{"formula": "Pd10 Ta1 Zr1", "sg": "C2/m, no. 12", "xc": "r²SCAN", "mean Zr-site bond distance (CN = 12) [Å]": 2.790}